{"formula": "monoclinic HfO₂", "sg": "P2₁/c", "case": "interstitial Hf (Hfᵢ), charge -1, spin 1/2, about C1 symmetry, nucleus: Hf with 6 O at 2.11 to 2.50 Å and 3 Hf at 2.61 to 2.84 Å, part of the defect and with the most spin", "xc": "r²SCAN on HSE06 geometries", "remark": "hardly checked against measurements for such a metal; the orbital term is left out, and may be large; the isotropic part lacks core polarization", "isotropic ¹⁷⁷Hf hyperfine coupling a [MHz]": 146, "axial ¹⁷⁷Hf hyperfine coupling b (A∥ = a + 2b) [MHz]": 27.3}